CoPtNi4 (Pm, monoclinic)
functional: PET-OMat-S (machine-learned potential)
mean atomic volume: 11.8 Å3/atom